crystal  case  method  remark  result
the transition state of the gas-phase protolysis RuCl4 + N2H4 → Ru(NH2NH)Cl3 + HCl  singlet path  ωB97X-D3(BJ)  spin-contaminated  r(H–Cl) for the bond being formed 1.46 angstrom; Mayer's bond order for the nascent hydrogen-chlorine bond 0.66
pre-reactive complex in the gas-phase reaction of VCl4 with CH3CH(CH3)OH forming V(CH3CH(CH3)O)Cl3 and HCl  spin doublet  ωB97X-D3(BJ)  -  H–Cl distance (bond formed in the reaction) 2.56 angstrom; Mayer bond order of the H–Cl bond formed in the reaction 0.03
the transition state of the gas-phase protolysis GeCl(NH2)3 + NH3 → Ge(NH2)4 + HCl  singlet path, step 1 of 2  ωB97X-D3(BJ)  -  H–Cl distance (bond formed in the reaction) 2.10 angstrom; Mayer bond order of the H–Cl bond formed in the reaction 0.18
RhCl(CO)2···CH3SH precursor complex on the gas-phase protolysis pathway to Rh(CH3S)(CO)2 + HCl  multiplicity = 1  ωB97X-D3(BJ)  -  H–Cl distance (bond formed in the reaction) 2.74 angstrom; Mayer bond order of the H–Cl bond formed in the reaction 0.00
RhCl3 + SiHCl3 → Rh(SiCl3)Cl2 + HCl (silylation, gas phase)  -  ωB97X-D3(BJ)  -  interatomic distance R(H-Cl) of the newly created bond in the second product 1.28 angstrom; Mayer bond index for the H-Cl bond formed in the second product 0.99
transition state for conversion of HfCl4 and PH3 into Hf(PH2)Cl3 and HCl by homogeneous vapor-phase protonolysis  via the spin-singlet route  ωB97X-D3(BJ)  -  r(H–Cl) for the bond being formed 1.44 angstrom; Mayer's bond order for the nascent hydrogen-chlorine bond 0.61
the gas-phase protolysis RhCl(CO)2 + CH3CH2OH → Rh(CH3CH2O)(CO)2 + HCl  -  ωB97X-D3(BJ)  -  interatomic distance R(H-Cl) of the newly created bond in the second product 1.28 angstrom; Mayer bond index for the H-Cl bond formed in the second product 0.99
reactant complex of the gas-phase protolysis Co(tmeda)Cl2 + H2O2 → Co(tmeda)(OOH)Cl + HCl  quartet; tmeda: tetramethylethylenediamine  ωB97X-D3(BJ)  -  H–Cl distance (bond formed in the reaction) 2.15 angstrom; Mayer bond order of the H–Cl bond formed in the reaction 0.12